Relaxed structures from a DFT study of interstitial F at the P core of the 90° Shockley partial in InP (F-43m)

They can include metastable forms and reference structures, such as a clean host or a free molecule. Learned potentials proposed many of the starting structures, and made any amorphous part.

The defect in the dipole's cell (FIn288P288, charge +1, net moment 2 μB), relaxed in r2SCAN:
577
Lattice="20.4103 -20.5032 0.021 22.9027 20.5032 -0.0398 0 0 16.707" pbc="T T T"
P 11.419 -10.67 0.013
P 21.14 -7.266 0.005
P 28.306 -7.262 0.006
In 8.951 -6.398 0.011
In 23.551 -6.401 0.004
In 30.705 -6.421 0.029
P 30.78 -3.862 0.019
P 37.702 -3.945 -0.007
P 8.86 -3.834 0.01
P 23.699 -3.841 0.001
In 18.928 -2.991 0.002
In 26.109 -2.958 0
P 19.325 -0.452 0.003
P 3.571 -0.447 0.021
In 8.178 0.438 0.04
P 36.877 2.935 -0.008
P 22.065 2.981 -0.006
P 15.008 3.105 -0.008
In 17.389 3.906 0.001
In 24.488 3.856 -0.009
P 17.444 6.445 0.009
P 24.598 6.411 -0.006
P 31.878 6.373 0.018
In 34.307 7.248 -0.019
In 19.841 7.28 -0.002
In 27.023 7.251 -0.003
P 12.653 9.805 -0.009
P 19.846 9.827 0.004
P 27.054 9.816 -0.009
In 15.048 10.642 0.038
In 22.241 10.691 -0.01
In 29.472 10.668 0.001
P 22.186 13.248 -0.016
P 29.44 13.235 -0.021
In 17.4 14.018 -0.008
In 24.589 14.096 -0.026
In 19.642 17.493 -0.034
In 31.847 3.796 0.08
P 15.007 13.185 0.097
In 14.551 0.596 0.203
In 33.18 -3.068 0.294
P 33.95 -0.614 0.879
In 12.049 0.635 1.439
P 36.043 -0.683 1.644
P 12.748 -3.719 1.945
In 12.672 -6.311 2.035
P 30.187 -0.491 2.027
In 25.385 0.437 1.994
P 11.439 3.064 2.008
In 6.753 3.898 2.03
In 13.804 3.969 2.048
In 9.065 7.3 2.037
In 23.224 17.508 2.042
P 22.853 20.055 2.028
P 17.634 -17.524 2.079
In 20.033 -16.658 2.084
P 19.916 -14.102 2.087
P 27.091 -14.065 2.074
In 15.034 -13.269 2.093
In 22.316 -13.243 2.086
P 15.04 -10.686 2.089
P 22.289 -10.687 2.087
P 29.452 -10.671 2.082
In 31.863 -9.887 2.093
In 10.216 -9.782 2.109
In 17.466 -9.829 2.093
In 24.686 -9.82 2.089
P 31.846 -7.356 2.098
P 17.519 -7.26 2.099
P 24.727 -7.267 2.089
P 10.234 -7.191 2.096
In 19.947 -6.409 2.094
In 27.127 -6.413 2.09
P 27.241 -3.858 2.081
P 5.219 -3.834 2.096
P 20.096 -3.848 2.1
In 36.516 -3.175 2.103
In 7.64 -2.963 2.13
In 22.524 -2.974 2.084
In 29.636 -3 2.104
In 15.28 -2.946 2.066
P 15.854 -0.446 2.147
P 22.934 -0.433 2.061
In 4.757 0.43 2.111
In 18.247 0.426 2.126
In 40.825 0.418 2.079
P 4.4 2.974 2.067
P 18.499 2.978 2.091
P 25.709 2.985 2.064
In 35.519 3.736 2.079
In 20.901 3.848 2.089
In 28.173 3.81 2.075
P 35.513 6.335 2.054
P 21.005 6.403 2.089
P 28.245 6.381 2.079
P 13.849 6.493 2.086
In 30.68 7.228 2.123
In 16.258 7.276 2.098
In 23.408 7.272 2.085
P 16.251 9.815 2.119
P 23.437 9.831 2.081
P 30.706 9.814 2.089
In 18.645 10.662 2.094
In 25.848 10.683 2.078
P 18.592 13.209 2.092
P 25.81 13.247 2.067
In 20.973 14.091 2.075
In 28.223 14.104 2.07
P 20.84 16.644 2.058
In 34.223 -6.516 2.232
P 7.222 -0.413 2.219
P 33.014 2.952 2.196
P 34.148 -3.983 2.427
In 32.581 0.475 2.791
P 12.187 -0.404 3.856
In 36.715 0.455 3.93
P 39.459 -0.425 4.046
In 28.865 0.405 4.005
F 34.429 0.746 4.011
In 11.604 -2.911 4.095
P 26.457 -0.443 4.124
In 1.129 0.423 4.142
P 14.912 2.982 4.126
P 36.854 2.996 4.128
P 7.918 3.122 4.146
In 39.291 3.819 4.117
In 10.305 3.97 4.102
P 10.265 6.497 4.125
P 24.44 16.64 4.135
In 19.64 17.58 4.124
P 21.233 -17.528 4.172
In 23.619 -16.656 4.174
P 16.279 -14.115 4.172
P 23.507 -14.108 4.175
In 18.693 -13.255 4.173
In 25.895 -13.246 4.172
P 11.423 -10.684 4.19
P 18.679 -10.692 4.175
P 25.855 -10.701 4.176
In 28.248 -9.865 4.173
In 13.836 -9.779 4.169
In 21.09 -9.836 4.176
P 21.141 -7.277 4.177
P 28.246 -7.331 4.18
P 13.863 -7.189 4.152
In 30.659 -6.59 4.192
In 16.315 -6.376 4.185
In 23.547 -6.408 4.174
In 9.025 -6.282 4.187
P 30.622 -4.076 4.176
P 23.686 -3.852 4.17
P 37.724 -3.917 4.2
P 16.43 -3.81 4.195
P 9.053 -3.668 4.186
In 3.936 -3.009 4.175
In 18.902 -2.974 4.184
In 26.094 -2.985 4.161
P 3.547 -0.462 4.158
P 19.342 -0.44 4.241
In 14.646 0.424 4.207
In 21.783 0.43 4.18
P 29.368 2.934 4.181
P 22.084 2.979 4.169
In 17.316 3.835 4.171
In 24.508 3.847 4.155
P 17.408 6.39 4.186
P 24.616 6.41 4.165
P 31.88 6.357 4.236
In 19.809 7.247 4.176
In 34.313 7.229 4.156
In 12.665 7.307 4.175
In 27.039 7.265 4.164
P 12.646 9.837 4.18
P 19.831 9.8 4.179
P 27.079 9.836 4.161
In 15.057 10.627 4.214
In 22.226 10.673 4.17
In 29.5 10.711 4.17
P 22.175 13.229 4.161
P 29.504 13.296 4.152
In 17.402 14.041 4.187
In 24.575 14.084 4.152
In 8.263 0.615 4.318
In 31.865 3.774 4.319
P 15.029 13.16 4.267
In 32.898 -3.112 4.522
P 32.146 -0.662 5.197
In 10.961 0.63 5.8
P 30.086 -0.671 5.991
In 40.781 0.406 6.089
P 36.2 -0.542 6.193
In 25.36 0.45 6.241
P 4.396 2.984 6.242
P 11.431 3.086 6.196
In 28.137 3.835 6.239
In 13.851 3.881 6.238
P 13.838 6.426 6.248
P 35.558 6.402 6.248
In 9.068 7.296 6.224
In 25.847 10.671 6.249
P 25.805 13.235 6.238
In 20.971 14.098 6.243
In 28.217 14.087 6.235
P 20.831 16.653 6.211
In 23.216 17.518 6.218
P 22.842 20.066 6.178
P 17.604 -17.532 6.251
In 20.012 -16.672 6.257
P 19.902 -14.113 6.264
P 27.091 -14.063 6.271
In 22.304 -13.256 6.266
In 15.072 -13.232 6.259
P 15.054 -10.661 6.254
P 22.275 -10.7 6.268
P 29.453 -10.67 6.263
In 31.859 -9.865 6.293
In 10.217 -9.788 6.277
In 17.48 -9.822 6.262
In 24.672 -9.839 6.264
P 17.53 -7.26 6.259
P 24.7 -7.289 6.268
P 31.848 -7.333 6.303
P 10.232 -7.196 6.275
In 27.1 -6.462 6.272
In 19.955 -6.41 6.264
In 12.669 -6.319 6.261
P 5.208 -3.854 6.254
P 20.103 -3.854 6.261
P 27.16 -3.916 6.27
P 12.736 -3.723 6.262
In 29.553 -3.162 6.259
In 36.526 -3.077 6.276
In 7.626 -2.976 6.253
In 22.53 -2.982 6.261
In 15.246 -2.924 6.301
P 7.06 -0.456 6.295
P 22.941 -0.443 6.267
In 4.657 0.436 6.251
In 18.099 0.431 6.308
P 18.48 2.973 6.261
P 25.689 2.994 6.254
In 20.893 3.835 6.252
In 35.633 3.836 6.252
In 6.757 3.9 6.264
P 21.001 6.394 6.261
P 28.234 6.399 6.26
In 16.24 7.256 6.276
In 23.408 7.26 6.251
In 30.666 7.253 6.303
P 16.244 9.799 6.301
P 23.435 9.821 6.254
P 30.7 9.829 6.266
In 18.641 10.647 6.267
P 18.597 13.193 6.267
In 34.241 -6.521 6.373
P 15.619 -0.379 6.411
P 33.221 2.931 6.413
P 34.197 -3.985 6.492
In 33.891 0.441 6.679
P 10.535 -0.473 8.068
In 29.105 0.419 8.209
In 37.395 0.402 8.2
P 21.23 -17.527 8.345
In 25.897 -13.204 8.349
In 13.841 -9.811 8.349
P 13.891 -7.233 8.329
P 16.477 -3.846 8.348
In 3.963 -2.995 8.347
In 11.281 -2.954 8.264
P 39.782 -0.455 8.276
P 26.616 -0.439 8.273
In 1.12 0.422 8.32
In 21.748 0.433 8.334
P 36.88 2.933 8.332
P 7.941 2.994 8.325
P 22.066 2.979 8.346
P 29.39 2.961 8.312
P 15.008 3.104 8.347
In 39.291 3.843 8.31
In 10.286 3.942 8.299
In 24.489 3.853 8.34
P 24.598 6.41 8.347
P 10.258 6.471 8.308
In 34.305 7.236 8.338
In 12.666 7.271 8.335
In 27.022 7.25 8.348
P 12.653 9.803 8.345
P 27.053 9.814 8.343
In 22.24 10.691 8.341
P 22.185 13.248 8.332
P 29.44 13.234 8.333
In 24.587 14.097 8.326
P 24.459 16.656 8.304
In 19.646 17.493 8.316
In 23.618 -16.658 8.352
P 16.282 -14.098 8.354
P 23.517 -14.103 8.352
In 18.698 -13.245 8.354
P 11.418 -10.679 8.371
P 18.675 -10.683 8.356
P 25.88 -10.659 8.352
In 21.088 -9.828 8.356
In 28.28 -9.811 8.35
P 21.135 -7.269 8.359
P 28.309 -7.262 8.359
In 8.951 -6.399 8.365
In 16.333 -6.405 8.351
In 23.544 -6.405 8.358
In 30.712 -6.423 8.383
P 30.797 -3.863 8.369
P 37.706 -3.943 8.361
P 8.859 -3.835 8.363
P 23.685 -3.845 8.357
In 18.928 -2.992 8.355
In 26.092 -2.966 8.354
P 19.326 -0.453 8.356
P 3.571 -0.447 8.372
In 8.174 0.438 8.392
In 31.877 3.754 8.449
In 17.389 3.906 8.354
P 31.883 6.342 8.384
P 17.444 6.445 8.362
In 19.84 7.28 8.351
P 19.845 9.828 8.358
In 15.05 10.637 8.39
In 29.472 10.667 8.355
P 15.011 13.179 8.446
In 17.401 14.02 8.354
In 33.201 -3.046 8.64
In 14.553 0.595 8.557
P 33.957 -0.58 9.228
In 12.049 0.632 9.788
P 36.017 -0.634 10.101
P 12.747 -3.721 10.298
P 17.633 -17.511 10.431
In 20.038 -16.652 10.436
P 19.917 -14.098 10.439
P 27.091 -14.064 10.427
In 15.029 -13.278 10.443
In 22.318 -13.241 10.439
P 15.036 -10.694 10.443
P 22.289 -10.687 10.44
P 29.452 -10.669 10.437
In 31.865 -9.887 10.447
In 17.463 -9.833 10.446
In 24.686 -9.822 10.442
P 24.724 -7.27 10.442
In 19.943 -6.412 10.449
In 27.123 -6.419 10.441
In 12.671 -6.313 10.389
P 27.23 -3.865 10.434
P 5.219 -3.833 10.448
In 22.519 -2.976 10.442
In 29.63 -3.04 10.449
In 15.28 -2.947 10.42
P 30.049 -0.501 10.371
P 22.925 -0.434 10.419
In 25.372 0.439 10.354
In 40.878 0.444 10.382
P 4.399 2.975 10.42
P 18.499 2.977 10.444
P 25.704 2.985 10.418
P 11.437 3.061 10.363
In 35.546 3.707 10.42
In 20.901 3.846 10.441
In 28.166 3.812 10.422
In 6.753 3.899 10.384
In 13.802 3.967 10.402
P 35.509 6.309 10.414
P 21.004 6.402 10.441
P 28.242 6.381 10.432
P 13.848 6.49 10.44
In 9.065 7.302 10.391
In 23.407 7.271 10.436
P 23.436 9.831 10.433
P 30.705 9.807 10.442
In 18.646 10.661 10.45
In 25.847 10.683 10.43
P 25.81 13.247 10.418
In 20.978 14.085 10.427
In 28.223 14.106 10.421
P 20.847 16.639 10.407
In 23.232 17.504 10.396
P 22.882 20.055 10.382
In 10.215 -9.786 10.463
P 31.85 -7.356 10.454
P 17.515 -7.264 10.453
P 10.234 -7.194 10.45
P 20.091 -3.85 10.456
In 36.519 -3.144 10.458
In 7.64 -2.962 10.483
P 15.857 -0.448 10.501
In 4.759 0.432 10.46
In 18.25 0.425 10.479
In 30.679 7.221 10.474
In 16.258 7.275 10.452
P 16.251 9.814 10.474
P 18.595 13.209 10.452
In 34.23 -6.526 10.578
P 7.224 -0.412 10.573
P 33.035 2.874 10.595
P 34.166 -3.993 10.761
In 32.372 0.392 10.991
P 12.19 -0.404 12.206
In 37.093 0.421 12.324
In 11.605 -2.91 12.447
P 39.587 -0.436 12.397
In 28.834 0.42 12.405
P 21.235 -17.522 12.526
In 23.624 -16.652 12.528
P 16.279 -14.109 12.527
P 23.51 -14.104 12.529
In 18.697 -13.252 12.527
In 25.898 -13.242 12.527
P 11.422 -10.691 12.542
P 18.679 -10.691 12.529
P 25.858 -10.697 12.53
In 28.252 -9.858 12.527
In 13.834 -9.783 12.522
In 21.092 -9.835 12.529
P 21.141 -7.276 12.531
P 28.252 -7.323 12.533
P 13.862 -7.192 12.506
In 30.666 -6.584 12.547
In 16.313 -6.378 12.539
In 23.548 -6.407 12.529
In 9.024 -6.28 12.539
P 30.644 -4.065 12.526
P 23.687 -3.852 12.526
P 16.429 -3.812 12.55
P 9.054 -3.667 12.539
In 3.941 -3.009 12.529
In 18.9 -2.975 12.54
In 26.095 -2.987 12.521
P 3.559 -0.461 12.513
P 26.44 -0.442 12.49
In 1.148 0.433 12.496
In 21.782 0.43 12.54
P 29.355 2.942 12.536
P 14.912 2.981 12.479
P 22.081 2.979 12.523
P 36.857 2.967 12.492
P 7.919 3.123 12.5
In 17.316 3.835 12.524
In 24.503 3.848 12.509
In 39.294 3.832 12.474
In 10.305 3.974 12.454
P 17.408 6.39 12.54
P 24.613 6.411 12.518
P 10.265 6.5 12.479
In 19.81 7.244 12.529
In 34.31 7.22 12.509
In 12.666 7.308 12.528
In 27.035 7.266 12.516
P 12.648 9.839 12.534
P 19.833 9.797 12.532
P 27.077 9.838 12.513
In 22.228 10.671 12.523
In 29.497 10.714 12.518
P 22.179 13.228 12.515
P 29.503 13.299 12.503
In 17.401 14.046 12.543
In 24.579 14.082 12.506
P 24.445 16.639 12.489
In 19.644 17.527 12.482
P 37.712 -3.905 12.559
P 19.342 -0.441 12.598
In 14.647 0.422 12.559
P 31.878 6.343 12.587
In 15.059 10.627 12.569
P 15.03 13.162 12.621
In 8.267 0.617 12.671
In 31.855 3.759 12.675
In 32.934 -3.12 12.846
P 32.256 -0.635 13.478
In 10.965 0.628 14.152
P 30.182 -0.628 14.318
P 36.133 -0.501 14.463
In 40.834 0.431 14.491
P 11.431 3.086 14.547
P 22.869 20.065 14.532
P 17.607 -17.52 14.609
In 20.02 -16.663 14.614
P 19.906 -14.106 14.619
P 27.092 -14.062 14.625
In 22.31 -13.25 14.62
In 15.072 -13.231 14.617
P 15.054 -10.66 14.608
P 22.281 -10.694 14.621
P 29.454 -10.667 14.617
In 31.86 -9.861 14.647
In 10.216 -9.785 14.627
In 17.48 -9.822 14.616
In 24.678 -9.83 14.617
P 17.531 -7.26 14.613
P 24.711 -7.279 14.621
P 10.231 -7.193 14.626
In 19.957 -6.41 14.619
In 27.112 -6.443 14.624
In 12.669 -6.317 14.614
P 5.211 -3.853 14.609
P 20.105 -3.853 14.616
P 27.193 -3.893 14.622
P 12.735 -3.722 14.615
In 29.59 -3.121 14.601
In 7.628 -2.975 14.607
In 22.533 -2.982 14.618
In 36.511 -3.046 14.631
P 7.065 -0.454 14.649
P 22.943 -0.442 14.627
In 4.661 0.437 14.609
In 25.362 0.45 14.614
P 4.398 2.985 14.597
P 18.479 2.973 14.614
P 25.681 2.996 14.609
In 20.893 3.836 14.607
In 28.125 3.839 14.598
In 35.643 3.833 14.626
In 6.759 3.901 14.619
In 13.85 3.881 14.59
P 13.838 6.427 14.601
P 21.001 6.394 14.615
P 28.231 6.403 14.612
P 35.559 6.398 14.599
In 9.069 7.299 14.578
In 16.24 7.257 14.63
In 23.407 7.26 14.606
In 30.659 7.263 14.645
P 23.436 9.821 14.609
P 30.698 9.837 14.613
In 18.643 10.644 14.619
In 25.848 10.671 14.603
P 18.601 13.191 14.616
P 25.806 13.235 14.593
In 20.976 14.091 14.599
In 28.218 14.088 14.588
P 20.839 16.649 14.574
In 23.225 17.513 14.573
P 31.849 -7.328 14.659
In 34.243 -6.518 14.727
In 15.245 -2.923 14.655
In 18.097 0.431 14.662
P 16.244 9.801 14.656
P 34.193 -3.98 14.847
P 15.618 -0.379 14.765
P 33.22 2.937 14.771
In 33.851 0.458 15.172
P 10.539 -0.471 16.423
In 37.393 0.409 16.478
In 11.281 -2.952 16.617
P 39.775 -0.454 16.624
P 26.655 -0.435 16.626
In 29.17 0.411 16.602
P 21.232 -17.526 16.701
In 23.619 -16.657 16.707
P 16.283 -14.097 16.71
P 23.518 -14.102 16.707
In 18.7 -13.244 16.711
In 25.897 -13.204 16.703
P 18.678 -10.681 16.71
P 25.879 -10.658 16.706
In 13.843 -9.806 16.703
In 21.091 -9.826 16.709
In 28.279 -9.811 16.704
P 13.892 -7.228 16.682
In 16.335 -6.403 16.705
P 16.478 -3.844 16.702
In 3.965 -2.996 16.703
In 1.12 0.423 16.691
In 21.746 0.434 16.691
P 7.943 2.995 16.679
P 29.383 2.965 16.66
In 39.29 3.843 16.676
In 10.287 3.942 16.65
P 10.259 6.472 16.661
In 12.666 7.272 16.688
P 24.46 16.655 16.662
